{"formula": "hydrogen interstitial defect in a-In-Ga-O, In/Ga = 3/1", "case": "mean value over samples", "xc": "HISS + transition-state theory with r2SCAN prefactors", "remark": "a learned potential made the glass; the activation energy is too high, to judge by measurements", "log D (base 10, D in cm²/s) for the +1 charge state at 100 °C": -18.8, "log D (base 10, D in cm²/s) for the +1 charge state at 200 °C": -15.1, "log D (base 10, D in cm²/s) for the +1 charge state at 300 °C": -12.7, "log D (base 10, D in cm²/s) for the +1 charge state at 400 °C": -11.0}
{"formula": "oxygen vacancy (V_O) in amorphous indium gallium zinc oxide with In:Ga:Zn = 2:1:2", "case": "model 6 (161 atoms/cell)", "xc": "HISS + transition-state theory with r2SCAN prefactors", "remark": "a learned potential made the glass; not checked against measurements; the highest saddle's energy is only estimated; corrected for the glass's own relaxation", "log D (base 10, D in cm²/s) for the +2 charge state at 100 °C": -24.3, "log D (base 10, D in cm²/s) for the +2 charge state at 200 °C": -19.5, "log D (base 10, D in cm²/s) for the +2 charge state at 300 °C": -16.4, "log D (base 10, D in cm²/s) for the +2 charge state at 400 °C": -14.2}
{"formula": "oxygen vacancy in amorphous gallium–zinc oxide (Ga:Zn atomic ratio 1:1)", "case": "model 6 (162 atoms/cell)", "xc": "HISS + transition-state theory with r2SCAN prefactors", "remark": "a learned potential made the glass; not checked against measurements", "log D (base 10, D in cm²/s) for the +2 charge state at 100 °C": -24.1, "log D (base 10, D in cm²/s) for the +2 charge state at 200 °C": -19.4, "log D (base 10, D in cm²/s) for the +2 charge state at 300 °C": -16.4, "log D (base 10, D in cm²/s) for the +2 charge state at 400 °C": -14.4}
{"formula": "oxygen vacancy in amorphous gallium–zinc oxide (Ga:Zn atomic ratio 5:1)", "case": "model 3 (174 atoms/cell)", "xc": "DD-PBE0 + transition-state theory with r2SCAN prefactors", "remark": "a learned potential made the glass; not checked against measurements; corrected for the glass's own relaxation", "log D (base 10, D in cm²/s) for the +2 charge state at 100 °C": -22.5, "log D (base 10, D in cm²/s) for the +2 charge state at 200 °C": -17.9, "log D (base 10, D in cm²/s) for the +2 charge state at 300 °C": -14.9, "log D (base 10, D in cm²/s) for the +2 charge state at 400 °C": -12.9}
{"formula": "oxygen vacancy in amorphous indium–gallium oxide (In:Ga atomic ratio 1:5)", "case": "model 8 (180 atoms/cell)", "xc": "DD-PBE0 + transition-state theory with r2SCAN prefactors", "remark": "a learned potential made the glass; not checked against measurements", "log10 of the defect diffusion coefficient in cm²/s at 100 °C, with the Fermi level at the CBM and trapping at charge 0": -32.0, "log10 of the defect diffusion coefficient in cm²/s at 200 °C, with the Fermi level at the CBM and trapping at charge 0": -25.2, "log10 of the defect diffusion coefficient in cm²/s at 300 °C, with the Fermi level at the CBM and trapping at charge 0": -20.7, "log10 of the defect diffusion coefficient in cm²/s at 400 °C, with the Fermi level at the CBM and trapping at charge 0": -17.6}
{"formula": "V_O in a-InGaZnO4 (cooling rate 270 K/ps)", "case": "model 3 (168 atoms/cell)", "xc": "HSE06 (relaxed in HSE06) + transition-state theory with r2SCAN prefactors", "remark": "a learned potential made the glass; not checked against measurements; corrected for the glass's own relaxation", "log D (base 10, D in cm²/s) for the +2 charge state at 100 °C": -19.8, "log D (base 10, D in cm²/s) for the +2 charge state at 200 °C": -16.0, "log D (base 10, D in cm²/s) for the +2 charge state at 300 °C": -13.5, "log D (base 10, D in cm²/s) for the +2 charge state at 400 °C": -11.8}
{"formula": "a-Ga2O3 with interstitial H", "case": "mean value over samples", "xc": "HISS + transition-state theory with r2SCAN prefactors", "remark": "a learned potential made the glass; the activation energy is too high, to judge by measurements", "log D (base 10, D in cm²/s) for the +1 charge state at 100 °C": -20.8, "log D (base 10, D in cm²/s) for the +1 charge state at 200 °C": -16.7, "log D (base 10, D in cm²/s) for the +1 charge state at 300 °C": -14.0, "log D (base 10, D in cm²/s) for the +1 charge state at 400 °C": -12.1}
{"formula": "oxygen vacancy (V_O) in amorphous indium gallium zinc oxide with In:Ga:Zn = 2:1:1", "case": "model 5 (171 atoms/cell)", "xc": "HSE06 (relaxed in HSE06) + transition-state theory with r2SCAN prefactors", "remark": "a learned potential made the glass; not checked against measurements", "log D (base 10, D in cm²/s) for the +2 charge state at 100 °C": -21.4, "log D (base 10, D in cm²/s) for the +2 charge state at 200 °C": -17.2, "log D (base 10, D in cm²/s) for the +2 charge state at 300 °C": -14.5, "log D (base 10, D in cm²/s) for the +2 charge state at 400 °C": -12.7}
{"formula": "oxygen vacancy in amorphous indium–gallium oxide (In:Ga atomic ratio 1:2)", "case": "model 3 (180 atoms/cell)", "xc": "HSE06 (relaxed in HSE06) + transition-state theory with r2SCAN prefactors", "remark": "a learned potential made the glass; not checked against measurements", "log D (base 10, D in cm²/s) for the +2 charge state at 100 °C": -14.7, "log D (base 10, D in cm²/s) for the +2 charge state at 200 °C": -11.8, "log D (base 10, D in cm²/s) for the +2 charge state at 300 °C": -10.0, "log D (base 10, D in cm²/s) for the +2 charge state at 400 °C": -8.8}
{"formula": "interstitial H in amorphous In-Ga-Zn oxide (In:Ga:Zn = 1:1:2)", "case": "162-atom sample no. 2", "xc": "DD-PBE0 + transition-state theory with r2SCAN prefactors", "remark": "a learned potential made the glass; the activation energy is too high, to judge by measurements", "log D (base 10, D in cm²/s) for the +1 charge state at 100 °C": -16.9, "log D (base 10, D in cm²/s) for the +1 charge state at 200 °C": -13.9, "log D (base 10, D in cm²/s) for the +1 charge state at 300 °C": -11.9, "log D (base 10, D in cm²/s) for the +1 charge state at 400 °C": -10.6}
{"formula": "oxygen vacancy in amorphous indium–zinc oxide (In:Zn atomic ratio 1:5)", "case": "model 1 (150 atoms/cell)", "xc": "HISS + transition-state theory with r2SCAN prefactors", "remark": "a learned potential made the glass; not checked against measurements; the highest saddle's energy is only estimated; corrected for the glass's own relaxation", "log10 of the defect diffusion coefficient in cm²/s at 100 °C, with the Fermi level at the CBM and trapping at charge 0": -21.7, "log10 of the defect diffusion coefficient in cm²/s at 200 °C, with the Fermi level at the CBM and trapping at charge 0": -17.4, "log10 of the defect diffusion coefficient in cm²/s at 300 °C, with the Fermi level at the CBM and trapping at charge 0": -14.5, "log10 of the defect diffusion coefficient in cm²/s at 400 °C, with the Fermi level at the CBM and trapping at charge 0": -12.4}
{"formula": "interstitial H in amorphous In-Zn oxide (In:Zn = 1:3)", "case": "153-atom sample no. 2", "xc": "HISS + transition-state theory with r2SCAN prefactors", "remark": "a learned potential made the glass; the activation energy is too high, to judge by measurements", "log D (base 10, D in cm²/s) for the +1 charge state at 100 °C": -21.3, "log D (base 10, D in cm²/s) for the +1 charge state at 200 °C": -16.9, "log D (base 10, D in cm²/s) for the +1 charge state at 300 °C": -14.0, "log D (base 10, D in cm²/s) for the +1 charge state at 400 °C": -12.0}